Computed values

- V$_2$ZnRb$_2$O$_7$ [Cc]: PBE+U volume per atom 21 Å³/atom